{"compound": "Mo-on-Mo(110) thermal ALD (first pulse: MoH2(C5H4Et)2, second pulse: H2O)", "system": "doses: 10 Pa for 2 s then 100 Pa for 10 s, with 5 s purges", "method": "a mean-field microkinetic model on rev-vdW-DF2 (worse than guessing on published processes)", "remark": "this model missed its lab check; the precursor already loosens a ligand as it lands; the model has no sink for the precursor's carbon, so any that stays limits growth; saturation is unsure, as dense layers rebuild the surface; no growth of Mo, with solid MoO2 favoured; that may be false, as this functional puts deposition too far uphill", "net growth per cycle of molybdenum at a deposition temperature of 100 °C [atoms/nm²]": 0.00, "net growth per cycle of molybdenum at a deposition temperature of 200 °C [atoms/nm²]": 0.00}